Computed values

Crystal  Case  Functional  Remark  Result
3C-SiC  lanthanum replacing silicon (La_{Si})  DD-RSH-CAM  this charge state isn't settled  closest lanthanum–carbon distance, charge state +2 2.30 Å; displacement of La from the lattice site in charge state +2 0.22 Å
the gas-phase dissociative ionization e⁻ + TiCl3(NH2) → TiCl3 + NH2⁺ + 2 e⁻  -  CCSD(T)//ωB97X-D3(BJ)  not checked against measurements; some of this molecule's thresholds have a large triples correction  minimum energy thermochemically required for the reaction at 0 K 14.67 eV
atomic O adsorbed on Mo(110) precovered with 6.2 O per nm²  1.12 nm² cell  rev-vdW-DF2  -  shortest O–Mo bond length between adsorbate and surface 2.02 Å
amorphous phase of InGaZnO4 (270 K/ps quench)  O atom (bonded to 1 In, 1 Ga and 1 Zn; 3.81 Å from the defect) at an O vacancy (charge +2; the missing O was bonded to 2 In, 1 Ga and 1 Zn; nearest metals In at 2.3 Å, Zn at 2.5 Å, In at 3.0 Å, Ga at 3.3 Å and Ga at 3.4 Å)  DFT (r2SCAN)  such values missed their lab check; a learned potential made the glass; includes a lasting rearrangement of the glass  C_Q (e²qQ/h) of ¹⁷O 3.47 MHz; asymmetry parameter of the nuclear quadrupole interaction 0.41
amorphous In-Ga-Zn oxide (In:Ga:Zn = 4:2:3)  O atom (bonded to 4 In; 3.71 Å from the defect) at an O vacancy holding one H (charge +1; as H on metal; the missing O was bonded to 2 In and 2 Zn; nearest metals Zn at 1.8 Å, Zn at 1.9 Å, In at 2.0 Å, In at 2.6 Å and In at 3.7 Å)  DFT (r2SCAN)  such values missed their lab check; a learned potential made the glass  C_Q (e²qQ/h) of ¹⁷O 3.13 MHz; asymmetry parameter of the nuclear quadrupole interaction 0.29
cation-deficient wurtzite AlN with 2.08% of cation sites vacant to compensate Zr on 6.25% of cation sites  (0001) film, +1% biaxial strain, one Al44Zr3N48 SQS  DFT (PBEsol)  not checked against measurements  open-circuit longitudinal sound velocity along the c axis 9.62 km s⁻¹
gaseous HfCpF  name: (cyclopentadienyl)fluorohafnium  ωB97M-V//ωB97X-D3(BJ)  spin-contaminated  spin multiplicity of the ground state 1
gaseous Y(EtCp)2  name: bis(ethylcyclopentadienyl)yttrium  binary-encounter-Bethe (BEB) theory on Hartree-Fock orbitals with an ωB97M-V threshold  not checked against measurements; Hartree-Fock's electronic state may differ from DFT's  k_iz (Maxwellian, T_e = 2 eV) 6.7e-15 m³/s; k_iz (Maxwellian, T_e = 3 eV) 2.3e-14 m³/s; k_iz (Maxwellian, T_e = 5 eV) 8.2e-14 m³/s; k_iz (Maxwellian, T_e = 10 eV) 3.1e-13 m³/s